Task: estimate the DFT (PBEsol) result for lanthanum copper oxysulfide [P4/nmm, #129] (+2% biaxial strain in the (001) plane) (remark: without LO-TO splitting).
Answer: highest zone-center phonon 447 cm-1

Task: estimate the LDA (VWN) result for Pd2GeSi [P4/mmm, #123] (at 8 GPa).
Answer: density of states within about 0.2 eV of the Fermi level 0.463 states/eV per atom and mean Fermi velocity 7.014 10⁵ m/s

Q: What does DFT (PBE) give for MoIrO5 [Amm2, #38] (+3% biaxial strain in the (001) plane)?
A: The density of states within about 0.2 eV of the Fermi level is 0.344 states/eV per atom, the energy relative to the unstrained cell is 34.73 meV/atom and the mean in-plane stress, positive in tension is 13.31 GPa.

Task: estimate the MACE-MPA-0 (machine-learned potential) result for MoCrN2 [Pmm2, #25].
Answer: lowest optical phonon at the zone centre (negative if imaginary) 169.8 cm⁻¹

Q: What does PET-OMat-S (machine-learned potential) give for Fe3PtCo2 [P4/mmm]?
A: The shear modulus (Hill average) is 74.94 GPa, the Young's modulus (Hill average) is 198.5 GPa, the elastic constant C11 is 259.6 GPa, the elastic constant C12 is 139.0 GPa, the elastic constant C13 is 162.3 GPa and the elastic constant C33 is 252.1 GPa.

Task: estimate the DFT (PBE) result for beta-GaAlO3.
Answer: formation energy -2.43 eV/atom

Q: What does DFT (PBEsol) give for Mg2GeO2Se2 [Cm, #8] (-1.5% uniaxial strain along [010])?
A: The computed band gap is 0.58 eV.

Q: What does vdW-DF-cx give for antifluorite Mg2Ge [Fm-3m]?
A: The lowest optical phonon at the zone centre (negative if imaginary) is 213.2 cm⁻¹.

Q: What does DFT (PBE) give for Al2GaInP4 [P-4m2, #115]?
A: The hole mass (harmonic mean over directions) is 0.264 m_e.

Experimentally, SnS2 (CdI2 type, P-3m1) at ambient pressure has a smallest direct gap of 2.88 eV (single crystal, forbidden direct transitions, optical absorption).
Task: estimate the PBE+D3(BJ) result for berndtite (tin disulfide) [P-3m1, #164] (at 3 GPa).
Answer: computed smallest direct gap 1.575 eV

Q: What does r²SCAN+D3(BJ) give for PtHfS4 [P2/m, #10]?
A: The lattice constant a is 5.782 Å, the lattice constant b is 3.594 Å, the lattice constant c is 5.946 Å, the density is 6.747 g/cm³, the mean distance to the nearest neighbour is 2.439 Å and the β of the conventional cell is 91.66 °.

Q: What does AM05 give for cadmium antimonide [Pbca, #61] (remark: doubtful: the gap is so narrow that the bands may be crossed or inverted)?
A: The computed smallest direct gap is 0.240 eV.